the reaction Si3H8* + Br* → SiH3SiH2SiH2* + HBr* on Si-terminated NbSi2(10-12)
functional: harmonic transition-state theory on RPBE//rev-vdW-DF2
remark: only an estimate, as no saddle converged
lg(kf/s⁻¹) at 200 °C, site-normalised, unit coverages: -1.2
lg(kf/s⁻¹) at 300 °C, site-normalised, unit coverages: 1.5
lg(kf/s⁻¹) at 400 °C, site-normalised, unit coverages: 3.4
log₁₀(k_−1/s⁻¹), reverse step, per site with θ = 1 for each reacting adsorbate, T = 300 °C: 6.9

perfect crystal of bcc Mo, pulled normal to (112) at 0 K with the lateral lattice held and no shear, in its smallest cell, which allows no slip, tension positive
functional: r2SCAN
σn at ε = 18%: 38.9 GPa
σn at ε = 21%: 40.9 GPa
σn at ε = 24%: 42.4 GPa
σn at ε = 27%: 43.3 GPa
σn at ε = 30%: 44.0 GPa
σn at ε = 33%: 44.2 GPa

wurtzite GaN (0001) slab model (space group P63mc, 3 cation layers, no substrate), 2×2 cell, with 3 × (OH⁻ added on the positive face and H⁺ added on the negative face) per 35 Å² cell
functional: PBEsol on r2SCAN+rVV10 geometries
remark: not checked against measurements; rough, as the bare film leaves this phase
H₂O adsorption energy per pair of charges placed on the faces, relative to the clean slab (negative if exothermic): -2.326 eV

Ge-Ge bond oxidation by aqueous HOCl in wet etching of germanium (modeled as a Ge(GeH₃)(OH)₂-GeH₃ cluster), 3 further explicit waters, etchant at 1 mol/L, multistep oxidation
functional: ωB97M-V/SMD//B3LYP-D4
remark: this method missed its lab check; B3LYP-D4 and ωB97M-V disagree, so the saddle may be misplaced; ωB97M-V's barriers for Ge and SiGe are far above those from measured etch rates
Δ‡G at 25 °C (greatest increase from the reactants or any preceding local minimum): 103.8 kJ mol⁻¹
log₁₀(k_TST/s⁻¹) per bond (25 °C, [etchant] = 1 M): -5.4
log_10 of the second-order transition-state theory rate constant per bond in M⁻¹ s⁻¹ (25 °C, dilute limit): -5.4